Simulation summary

| crystal | space group | system | functional | remark | result |
|---|---|---|---|---|---|
| OH-covered β-Ga₂O₃(010) (terminal hydroxyl density 5.8 nm⁻², bridging hydroxyl density 5.8 nm⁻²) | - | surface O atom (bonded to 2 Ga, and to Ga of the adsorbate; 1.7 Å below the adsorbate-free surface's top heavy atom) beside the adsorbed product of the step O-GaEt2* + O3 → O-GaEt(CH2CH2-OOOH)* (earlier: GaEt3 binds at O-H and loses Et as C2H6), surface coverage 0.73 nm⁻² | r²SCAN+rVV10 | the product may have lower forms | min. O-Ga bond distance 1.86 Å; longest O–Ga bond 1.92 Å; O–Ga(ads) bond length 1.92 Å |
| wurtzite gallium nitride | #186 | rhenium atom occupying a gallium lattice site (ReGa), charge +2, spin 1, about C3v symmetry, nucleus: N with 4 Ga at 1.93 to 1.96 Å, 3.77 Å from the atom with the most spin, mean of 6 alike | PBEsol on HSE06 geometries | - | isotropic ¹⁴N hfcc 0.98 MHz; nitrogen-14 anisotropic hyperfine parameter (A∥ − a)/2 0.16 MHz; Voronoi spin population of the atom 0.007 electrons |
| gaseous TiCl3(StBu) | - | name: (tert-butanethiolato)trichlorotitanium | G0W0@ωB97X-D3(BJ)//ωB97X-D3(BJ) | not checked against measurements | EB of occupied level 19 (numbered from the HOMO, degenerate levels grouped) 24.6 eV; EB of occupied level 20 (numbered from the HOMO, degenerate levels grouped) 26.4 eV |
| amorphous InGaZnO_x (In/Ga/Zn molar ratio 5/1/6) | - | O atom (bonded to 3 In and 1 Ga; 2.69 Å from the defect) at interstitial H (charge -1; as a hydroxyl; nearest metals Ga at 2.4 Å, In at 2.5 Å, Ga at 2.5 Å, Zn at 2.6 Å and Zn at 2.6 Å) | HSE06 on r²SCAN geometries | such values missed their lab check; a learned potential made the glass; it may ionize in a larger cell; metals trap two of the electrons, and in HSE06 such forms are almost never as stable as charge +1; includes a lasting rearrangement of the glass | C_Q(¹⁷O) 1.95 MHz |